Simulation summary

With r2SCAN molecular dynamics, we obtain for a recoiling B atom in BN (space group F-43m) (bonded to 4 N, 184-atom cell at 0 K, kicked along [-1 1 0.2], 43° from pointing at a bonded neighbour, on a line that passes 0.3 Å from the B atom 2.5 Å ahead, one trajectory after a recoil of 117 eV) a distance of the primary knock-on atom (PKA) from its initial position at 1.98 fs of 0.89 Å, a distance of the primary knock-on atom (PKA) from its initial position at 2.99 fs of 1.32 Å, a distance of the primary knock-on atom (PKA) from its initial position at 4.59 fs of 1.95 Å, a distance of the primary knock-on atom (PKA) from its initial position at 6.85 fs of 2.59 Å, a distance of the primary knock-on atom (PKA) from its initial position at 10.2 fs of 3.48 Å and a distance of the primary knock-on atom (PKA) from its initial position at 15.04 fs of 4.05 Å.